With r²SCAN, we obtain for Sr2Pd3CuZn4 intermetallic (space group P-4m2) a lattice parameter along the a axis of 4.327 Å and a lattice parameter c of 10.39 Å.
Calculations on Sn substituting for Si in MgSiO3 post-perovskite (space group Cmcm) (1 in 12) with HSE yield a calculated width of the largest electronic gap close to EF of 6.438 eV and a calculated E_gap (HOMO-LUMO) of 6.438 eV. As measured, undoped MgSiO3 (enstatite, Pbca) has a band gap of 8.8 eV (300 K, normal-incidence specular reflectance).
With r²SCAN, we obtain for a neutral Sb vacancy in HSbS2 (space group P-1) (32-atom cell) a total spin magnetic moment of the cell of 1 μB and a largest on-site spin moment of 0.178 μB.
With r²SCAN, we obtain for a (100) slab of calcium zinc nitride (Ca2ZnN2) (space group I4/mmm) (d_slab = 3.6 Å) an IP of 1.9 eV.
With r²SCAN, we obtain for a neutral platinum monovacancy (V(Pt)) (site 2 of 4) in titanium platinum nickel germanide (Ti2PtNiGe2) (space group Pm) (48-site supercell, all Δμ = 0 relative to the elemental phases) an E_form of 3.0 eV.
With MS0, we obtain for a lead-for-arsenic substitution (Pb(As)) in γ-SrRh2As2 (substituted fraction x = 1/10) a D(E) averaged from about 0.4 eV below to about 0.4 eV above EF of 0.535 states/eV per atom.
Calculations on a (010) slab of lanthanum nitride (LaN2) (space group C2/c) (d_slab = 4.1 Å) with GGA-PBEsol yield a D(E) averaged from about 0.2 eV below to about 0.2 eV above EF of 0.868 states/eV per atom.
Calculations on the neutral lanthanum self-interstitial (La(i)) in magnesium lanthanum germanide (MgLa2Ge2) (space group P4/mbm) (30-site supercell, all Δμ = 0 relative to the elemental phases) with HSE (remark: doubtful: it includes the strain energy of another functional's geometry) yield an E_form of 2.8 eV.
With MS1, we obtain for a neutral nickel-on-iron antisite defect (Ni(Fe)) in FeCoNiAl intermetallic (space group F-43m) (32-atom supercell) a D(E) averaged from about 0.4 eV below to about 0.4 eV above EF of 0.599 states/eV per atom, a spin polarization ratio near the Fermi energy of -46.65 %, a total spin magnetic moment of the cell of 38.59 μB and a largest on-site spin moment of 3.049 μB.
Calculations on Sr substituting for Ba in Ba2Ag3GaAl4 (space group C222) (1 in 6) with r²SCAN yield a substitution energy E_sub of -0.2 eV.
With GGA-PBEsol, we obtain for a neutral niobium monovacancy (V(Nb)) (4-fold site) in niobium sulfide (Nb5S2) (space group I4/mmm) (35-atom supercell) a D(E) averaged from about 0.4 eV below to about 0.4 eV above EF of 0.683 states/eV per atom.
Calculations on a neutral O interstitial in SrPbTeO6 (space group P312) (27-atom cell, from the pure elements) with GGA-PBEsol yield an E_form of 1.2 eV.
With LDA, we obtain for a (10-10) slab of lanthanum iron aluminum silicide (La3FeAl3Si2) (space group P-62m) (d_slab = 12.2 Å) a workfunction of 3.1 eV.
With HSE, we obtain for TiGe2 (space group P6222) a heat of formation of -0.4 eV/atom.
With r²SCAN, we obtain for niobium molybdenum platinum silicide (NbMo2Pt2Si6) (space group Cm) a D(E) averaged from about 0.4 eV below to about 0.4 eV above EF of 0.463 states/eV per atom, a VRH shear modulus G of 74.94 GPa, a polycrystalline Young's modulus (Hill) of 199.0 GPa, a Poisson's ratio νH in the Hill approximation of 0.328, a speed of sound (longitudinal, polycrystalline) of 5.761 km s⁻¹ and a transverse acoustic velocity vT in polycrystalline form of 2.915 km s⁻¹.
With LDA, we obtain for iron cobalt silicide (Fe2Co3Si3) (space group Amm2) a heat of formation of -0.6 eV/atom.